Simulation summary

Task: estimate the PET-OMAD-S (machine-learned potential) result for WAsO4 (Amm2, No. 38).
Answer: ω_max(Γ) of the simulation cell 970.1 1/cm

Q: What does PBEsol give for ordered Si0.125Ge0.875O2 (P1, No. 1)?
A: The ω_max(Γ) of the simulation cell is 1068 1/cm and the energy relative to the composition-weighted average of SiO2 and GeO2 in their C2/c forms is 3.696 meV/atom.

Q: What does PBEsol give for ordered MgTe0.25Se0.75 (Pm-3m, No. 221)?
A: The ω_max(Γ) of the simulation cell is 274.6 1/cm and the energy relative to the composition-weighted average of MgSe and MgTe in their Fm-3m forms is 42.73 meV/atom.

Q: What does MACE-MPA-0 (machine-learned potential) give for SrCd2AgZn (Fmm2, No. 42)?
A: The ω_max(Γ) of the simulation cell is 153.4 1/cm.

Q: What does r2SCAN give for ordered Sr0.5Ca0.5WO4 (I-4, No. 82)?
A: The ω_max(Γ) of the simulation cell is 932.4 1/cm and the energy relative to the composition-weighted average of SrWO4 and CaWO4 in their I41/a forms is 8.438 meV/atom.

Q: What does LDA give for lead disulfide (I4/mcm, No. 140)?
A: The ω_max(Γ) of the simulation cell is 484.3 1/cm.

Task: estimate the PBEsol result for ordered Mg0.25Cd0.5Hg0.25O (Cmmm, No. 65).
Answer: ω_max(Γ) of the simulation cell 458.9 1/cm

Task: estimate the SevenNet-l3i5 (machine-learned potential) result for silver nickel oxide (C2/m, No. 12) (remark: doubtful: it relaxed to a cell whose proportions differ from the given one's by over 8%).
Answer: ω_max(Γ) of the simulation cell 377.6 1/cm